Ba3Sc2HfO9 (P-3m1); rSCAN; calculated band gap: 0.00 eV